Pb2SnS2Te [P-3m1]
functional: HSE06
theoretical band gap: 0.60 eV

2H-WS2 [P63/mmc], +1% uniaxial strain along [1-100]
functional: r2SCAN+D3(BJ)
theoretical band gap: 1.11 eV
measured: unstrained WS2 (P63/mmc): band gap 1.35 eV (indirect, bulk)

Li2Pb2S3 (lithium lead sulfide) [C2/m]
functional: HSE06
theoretical band gap: 1.46 eV

MgZn5Te6 (magnesium zinc telluride) [P3m1], (10-10)-plane biaxial strain: +0.8%
functional: HSE06
theoretical band gap: 2.17 eV

Sn2Pb3Si3 (tin lead silicide) [Amm2]
functional: LDA
theoretical band gap: 0.00 eV

HfMoNiSi2 (hafnium molybdenum nickel silicide) [I-4m2], same cell size and shape as HfCoNiSi2
functional: r2SCAN
theoretical band gap: 0.00 eV

Be3Cd3SeTe5 [P3m1]
functional: HSE12
theoretical band gap: 1.82 eV

GaAl3BAs5 [R3m], -0.75% biaxial strain in the (0001) plane
functional: r2SCAN
theoretical band gap: 0.58 eV

Ba2SrRuO6 (barium strontium ruthenium oxide) [I4/m]
functional: HISS
remark: not the ground state; doubtful
theoretical band gap: 1.41 eV

ZnGeO3 (zinc metagermanate) [Amm2]
functional: HSE06
theoretical band gap: 3.29 eV

Zr5Te (zirconium telluride) [Cmmm], under 8 GPa
functional: rMS-RPBEl
theoretical band gap: 0.00 eV

Cu2ZnSnS4 [I-4], -3% uniaxial strain along [001]
functional: r2SCAN
theoretical band gap: 0.45 eV